BaAlRhO4 (R-3) by r2SCAN meta-GGA → formation energy -2.34 eV per atom
FeScSe3 (P3m1) by r²SCAN+rVV10 → density 4.66 g/cm³, energy above competing phases 89 meV/atom, cohesive energy 4.54 eV/atom
VOF (vanadium(III) oxyfluoride) (P1) by r²SCAN+U → bulk modulus 162 GPa
VFe(1 0 0) surface (I4/mcm) by GGA-PBEsol → work function 4.21 eV
SbSiTe4 (P-1) by r²SCAN+rVV10 → formation energy -0.08 eV per atom
NbFe2Au7 (P4/mmm) by r2SCAN meta-GGA → magnetic moment 0.00 μB per atom
LiTlBr4 (P2_1/c) by r²SCAN+rVV10 → volume 29.5 Å³ per atom
ZrV6O8 (I-42m) by r²SCAN+U → magnetic moment 0.00 μB per atom
(H3O)LiSO4 (Pna2_1) by HSE06 hybrid DFT → computed band gap 7.69 eV
Li3Mn4CuP4 (Pccm) by r2SCAN meta-GGA → density 3.76 g/cm³, energy above competing phases 13 meV/atom, cohesive energy 3.58 eV/atom
Zr3Sb2O10 (P-1) by r2SCAN meta-GGA → volume 12.5 Å³ per atom
GaTiN (P4/mmm) by r2SCAN meta-GGA → formation energy -1.07 eV per atom
Mg3O2(TeO3) (P-1) by r²SCAN+rVV10 → density 4.47 g/cm³, energy above competing phases 114 meV/atom, cohesive energy 4.80 eV/atom
MnRuCuAl2 (I4mm), double counting: fixed, kelvin: 600 by r²SCAN+DMFT at 600 K with a fixed double counting, paramagnetic → paramagnet's gap by DMFT 0.0 eV, largest instantaneous local moment along one axis by DMFT 3.44 μB
MgInMoO4 (Imma) by r²SCAN+U → formation energy -2.24 eV per atom
Al3C2N (P-6m2) by r2SCAN meta-GGA → density 2.92 g/cm³, energy above competing phases 203 meV/atom, cohesive energy 5.60 eV/atom
Co2ZnB (P-6m2), (20-21) surface by r2SCAN meta-GGA → surface energy 1.87 J/m²
GeSb2S7 (P-1) by r²SCAN+rVV10 → formation energy -0.21 eV per atom
Co5Ni2In11 (F222) by r2SCAN meta-GGA → shear modulus 38 GPa, Young's modulus 101 GPa
PtAu2ZrO5 (Pmn2_1) by r2SCAN meta-GGA → magnetic moment 0.00 μB per atom
Mg8GeSi3O16 (Pm) by r2SCAN meta-GGA → volume 10.5 Å³ per atom
Ti2O3 (dititanium trioxide) (C2/m) by r²SCAN+U → computed least direct gap 1.08 eV
Ba2Ag4O3 (Cmcm) by r2SCAN meta-GGA → formation energy -1.19 eV per atom
Mg2Rh5ZnB2 (P4/mbm) by r2SCAN meta-GGA → density 8.53 g/cm³, energy above competing phases -74 meV/atom, cohesive energy 5.08 eV/atom, states at Fermi level 0.30 per eV per atom
Cu2Hg2SnSe5 (C2) by r²SCAN+rVV10 → magnetic moment 0.00 μB per atom
ZnGa2TiO6 (Cm) by r2SCAN meta-GGA → formation energy -2.37 eV per atom
GeV2S7 (P1) by r²SCAN+rVV10 → formation energy -0.74 eV per atom
Ba3Sc2Cr2P2O5 (I4/mmm) by r2SCAN meta-GGA → shear modulus 50 GPa, Young's modulus 127 GPa
Y2FeS4 (Pbam) by r²SCAN+rVV10 → volume 20.6 Å³ per atom
SrCaSc2O5 (P21) by r2SCAN meta-GGA → density 4.21 g/cm³, energy above competing phases 66 meV/atom, cohesive energy 6.39 eV/atom
ZrS3 (P21/m) by r²SCAN+rVV10 → volume 20.9 Å³ per atom
NiCuAuSe (Pmm2) by r²SCAN+rVV10 → volume 15.1 Å³ per atom